Calculated properties

1. Ti<sub>2</sub>AlC (P6<sub>3</sub>/mmc, No. 194), interstitial Zn atom (Zn<sub>i</sub>): r²SCAN Zn Bader charge -2.17 e, atomic magnetic moment of zinc 0 Bohr magnetons, relaxation volume 9.8 Å3, minimum Zn-Al distance 2.29 Å, minimum Zn-Ti distance 2.85 Å
2. Ru(0001), with a quarter layer of O in hcp hollows (2×2), Zn atom (in CH3Zn; bonded to C, and to 3 Ru of the surface) of reacted ZnMe2 (split into CH3Zn (on Ru) and CH3 (on Ru)), coverage 0.99 per nm²: r²SCAN on r²SCAN+rVV10 geometries (remark: other products may be lower) net Bader charge of the zinc atom in the ground state 0.59 e, Zn Bader charge (core-hole state, incl. hole charge) 0.90 e, Bader electron gain ΔN of the adsorbate in response to core ionization (overestimates the transferred charge) 0.74
3. Ti3SiC2 (P63/mmc), Zn on Ti's site, the lowest of the inequivalent sites: r²SCAN Zn Bader charge 0.73 e, atomic magnetic moment of zinc 0 Bohr magnetons, relaxation volume 1.3 Å3, minimum Zn-C distance 2.12 Å, minimum Zn-Si distance 2.73 Å
4. bare zinc-blende ZnS(110), surface Zn atom (bonded to 3 S, and to O of the adsorbate; 0.3 Å below the adsorbate-free surface's top heavy atom) beside intact adsorbed acetylacetone (enol), at a coverage of 0.82/nm²: r²SCAN on r²SCAN+rVV10 geometries net Bader charge of the zinc atom in the ground state 1.00 e, Zn Bader charge (core-hole state, incl. hole charge) 1.50 e
5. ZB GaAs, O atom occupying an As lattice site complexed with a Zn atom occupying a Ga lattice site (O<sub>As</sub>–Zn<sub>Ga</sub>), charge 0, atom: Zn with 3 As at 2.38 Å, part of the defect: r²SCAN net Bader charge on Zn in the ground state 0.55 e
6. Nb<sub>2</sub>N (P-31m, No. 162), Zn atom occupying a Nb lattice site (Zn<sub>Nb</sub>): r²SCAN Zn Bader charge 0.22 e, atomic magnetic moment of zinc 0 Bohr magnetons, relaxation volume -0.9 Å3, minimum Zn-N distance 2.28 Å, minimum Zn-Nb distance 2.87 Å
7. hydroxyl-covered wurtzite-type ZnO(0001) bearing 5.6 bridge-bonded OH groups per square nanometer, surface Zn atom (bonded to 3 O; 1.5 Å below the adsorbate-free surface's top heavy atom) beside intact adsorbed MoF6, at a coverage of 0.92/nm²: r²SCAN on r²SCAN+rVV10 geometries (remark: the slab has an unscreened polarization field; partly dissociated, with a bond stretched by over 18%; a bond of the surface opens) net Bader charge of the zinc atom in the ground state 1.26 e, Zn Bader charge (core-hole state, incl. hole charge) 1.81 e
8. Zn substituting for Ta in amorphous Ni<sub>50</sub>Ta<sub>50</sub>, mean across local environments, one per site: r²SCAN (remark: a learned potential made the glass) q<sub>Bader</sub>(Zn) -0.21 e, Zn Bader volume 13.4 Å3, local moment on the Zn atom 0 Bohr magnetons, d<sub>min</sub>(Zn–X), X = any neighbouring atom 2.41 Å
9. (-111) face of monoclinic-phase HfO<sub>2</sub> hydroxylated to 2.3 terminal and 2.3 bridging OH nm⁻² with 2.3 coadsorbed H<sub>2</sub>O nm⁻², Zn atom (in C2H5Zn; bonded to C, and to 3 O of the surface) of the adsorbed product of the step O-H* + ZnEt2 → O-ZnEt* + C2H6, at a coverage of 0.76/nm²: r²SCAN on r²SCAN+rVV10 geometries (remark: the product may have lower forms) net Bader charge of the zinc atom in the ground state 1.06 e, Zn Bader charge (core-hole state, incl. hole charge) 1.64 e, Bader electron gain ΔN of the adsorbate in response to core ionization (overestimates the transferred charge) 0.25
10. Ta<sub>2</sub>C (P-3m1, No. 164), interstitial Zn atom (Zn<sub>i</sub>): r²SCAN Zn Bader charge -1.32 e, atomic magnetic moment of zinc 0 Bohr magnetons, relaxation volume 16.9 Å3, minimum Zn-Ta distance 2.36 Å, minimum Zn-C distance 2.52 Å
11. clean Co(0001), Zn atom (in CH3Zn; bonded to C, and to 3 Co of the surface) of reacted ZnMe2 (split into CH3Zn (on Co) and CH3 (on Co)), at a coverage of 1.19/nm²: r²SCAN on r²SCAN+rVV10 geometries (remark: other products may be lower) net Bader charge of the zinc atom in the ground state 0.48 e, Zn Bader charge (core-hole state, incl. hole charge) 0.73 e, Bader electron gain ΔN of the adsorbate in response to core ionization (overestimates the transferred charge) 0.80